Formula & Symmetry & Functional & Result \\
\hline
monoclinic Zn(BF$_4$)$_2$ & C2/m, monoclinic & r2SCAN+rVV10 & K/μ 1.96; longitudinal sound velocity v$_L$ 3.33 km s⁻¹; transverse elastic wave velocity v$_t$ 1.83 km s⁻¹; mean acoustic wave velocity 2.04 km s⁻¹; Debye temperature 271 K; lower limit of lattice thermal conductivity 0.77 W/m·K \\
trigonal Ag$_2$Sc$_2$ZrS$_6$ & P$\bar{3}$1m, trigonal & r²SCAN & Ag 4d electron count per atom (filled states) 9.8; occupied Ag 4d band center relative to the valence band maximum -3.17 eV; Sc 3d electron count per atom (filled states) 1.7; Zr 4d electron count per atom (filled states) 2.6; S 3p electron count per atom (filled states) 4.8; occupied S 3p band center relative to the valence band maximum -2.74 eV \\
Y3Au4Al7 & C2/m & r²SCAN & ε$_1$ at 633 nm -4.6; ε″(633 nm) 21 \\
PtGe & C2/m & r²SCAN & Pt 5d electron count per atom (filled states) 9.0; platinum 5d band centre (filled states only, Fermi level at zero) -4.03 eV; Ge 4s electron count per atom (filled states) 1.5; germanium 4s band centre (filled states only, Fermi level at zero) -9.15 eV; Ge 4p electron count per atom (filled states) 2.6; germanium 4p band centre (filled states only, Fermi level at zero) -4.38 eV \\
monoclinic AlSbTe$_3$ & P2$_1$/m, monoclinic & r2SCAN+rVV10 & formation energy from the elements -0.2 eV per atom \\
monoclinic AgTeO$_2$F & P2$_1$/m, monoclinic & r2SCAN+rVV10 shifted to the HSE06 gap & direct-transition absorption onset at α = 1 × 10⁴ cm⁻¹ 3.85 eV; computed absorption onset relative to the band gap 0.78 eV; direct-transition absorption onset at α = 10 × 10⁴ cm⁻¹ 4.28 eV; coefficient of direct absorption for 589 nm light 0.00 per μm; ideal PCE at 0.5 μm absorber thickness (direct transitions only) 0.8 % \\
A15 Mo$_3$Os & - & r²SCAN & formation energy from the elements 0.0 eV per atom \\
Sn2Si2O7 & P-1 & r²SCAN & nearest-neighbour Si–O distance 1.60 angstrom; nearest-neighbour Sn–O distance 1.98 angstrom \\
triclinic C$_{12}$H$_{14}$Cl$_2$N$_2$OSZn & P$\bar{1}$, triclinic & r2SCAN+rVV10 shifted to the HSE06 gap & refractive index in the long-wavelength limit 1.78; optical permittivity ε$_{opt}$ 3.16; refractive index at a wavelength of 589 nm 1.83; long-wavelength birefringence 0.325; double refraction for 589 nm light 0.385; reciprocal dispersive power 21 \\
tetragonal Pd$_2$PtZn$_5$ & I4/mmm, tetragonal & r²SCAN & PDOS(E$_F$) of palladium 4d orbitals per eV per atom of Pd 0.20; PDOS(E$_F$) of platinum 5d orbitals per eV per atom of Pt 0.20; PDOS(E$_F$) of zinc 3d orbitals per eV per atom of Zn 0.007 \\
tetragonal Sr$_2$NiPt$_4$Ge$_3$ & P$\bar{4}$m2, tetragonal & r²SCAN & PDOS(E$_F$) of strontium 4d orbitals per eV per atom of Sr 0.35; PDOS(E$_F$) of nickel 3d orbitals per eV per atom of Ni 0.90; PDOS(E$_F$) of platinum 5d orbitals per eV per atom of Pt 0.37; PDOS(E$_F$) of germanium 4s orbitals per eV per atom of Ge 0.044; PDOS(E$_F$) of germanium 4p orbitals per eV per atom of Ge 0.49 \\
ScCoAl3 & Pnma & r²SCAN & mean atomic volume 16 A^3/atom \\